Simulation summary

formula & case & functional & result \\
\hline
clean NiAl(110) & Si atom (bonded to F and 3 C) of intact adsorbed SiMe3F, coverage = 1.08/nm2 & r²SCAN+rVV10 & length of the Si–F bond 1.67 angstrom; length of the Si–C bond 1.85 angstrom; vertical offset Δz from the highest non-H atom of the pre-adsorption surface 3.7 angstrom \\
hydroxyl-terminated α-Al2O3(0001) at a bridging OH coverage of 15.3 nm⁻² & Si atom (bonded to 2 F, and to O of the surface) of intact adsorbed SiF2, coverage = 0.73/nm2 & r²SCAN+rVV10 & length of the Si–F bond 1.65 angstrom; Si–O bond length to the surface 1.85 angstrom; vertical offset Δz from the highest non-H atom of the pre-adsorption surface 1.9 angstrom \\
(2×1)-reconstructed Si(100) surface with each dimer atom capped by one F & surface Si atom (bonded to F and 3 Si, and to N of the adsorbate; 1.3 Å below the adsorbate-free surface's top heavy atom) beside intact adsorbed N2H4, coverage = 0.85/nm2 & r²SCAN+rVV10 & length of the Si–F bond 1.64 angstrom; smallest bond length d(Si–Si) 2.37 angstrom; longest Si–Si bond length 2.49 angstrom; Si(surface)-N(adsorbate) bond distance 2.09 angstrom \\